First-principles data

Calculations on ordered Si0.5Ge0.5O2 (space group No. 9) with PET-OMat-S (machine-learned potential) yield a mean atomic volume of 16.2 A^3/atom.
Calculations on HfSn2S6 (space group P-31m) (on the lattice of HfTi2S6) with rVV10 (remark: without LO-TO splitting) yield a maximum zone-center phonon frequency (no LO-TO splitting) of 354 1/cm.
Calculations on ScCoFeGe2 (space group No. 119) with r2SCAN meta-GGA (remark: without LO-TO splitting) yield a maximum zone-center phonon frequency (no LO-TO splitting) of 346 1/cm.
Calculations on ordered Sn0.375Si0.625 (space group No. 160) (at 4 GPa) with DFT (PBEsol) (remark: without LO-TO splitting) yield a maximum zone-center phonon frequency (no LO-TO splitting) of 480 1/cm.
Calculations on PtCu (space group No. 221) with HSE06 hybrid DFT yield a mean atomic volume of 13.5 A^3/atom.
Calculations on CsGaSbH (space group No. 156) with TASK yield a theoretical electronic band gap of 1.40 eV.
Calculations on infinite-layer CaCuO2 (+1.6% biaxial strain in the (110) plane) with DFT (PBEsol) yield an electron-phonon coupling parameter of 0.121 and an electron mean free path at 300 K of 28.55 nm.
With r2SCAN meta-GGA, we obtain for SrPtO3 (space group No. 63) a Θ_D (elastic) of 422.4 K.
Calculations on MgLa2GeO6 (space group R-3) with DFT (PBEsol) (remark: doubtful: two programs disagree under PBEsol) yield a signed birefringence (n_ε − n_ω) of -0.045.
Calculations on Cs2SnPbSb2 (space group No. 6) with HSEsol yield a mean atomic volume of 40.6 A^3/atom.
Calculations on LiYRhP (space group F-43m) with TM yield a mean atomic volume of 15.2 A^3/atom.
With r2SCAN meta-GGA, we obtain for Zr5Ru3 (space group No. 123) (-2.25% uniaxial strain along [110]) (remark: without LO-TO splitting) a maximum zone-center phonon frequency (no LO-TO splitting) of 251 1/cm.